Simulation summary

compound; symmetry; theory; result; observed
monoclinic KNO3; C2/c, #15; r2SCAN; "calculated density 2.15 g/cm3; energy relative to competing phases 17 meV/atom; energy of cohesion 3.87 eV per atom"; KNO3 (Pnma): density = 2.1 g/cm³ (specific gravity), cohesive energy = 1804.1 kJ/mol (enthalpy of atomisation at 298 K)
Sr2AlNbO6; Fm-3m; r2SCAN; "calculated density 5.50 g/cm3; energy relative to competing phases -48 meV/atom; energy of cohesion 6.36 eV per atom"; -
tetragonal Pd2CuH2; I4/mmm, #139; PBEsol; "calculated density 10.12 g/cm3; electronic DOS g(EF) 0.19 per eV per atom"; -
hexagonal antiperovskite Ba3SbN; -; r2SCAN; "calculated density 5.46 g/cm3; energy relative to competing phases -135 meV/atom; energy of cohesion 3.78 eV per atom"; -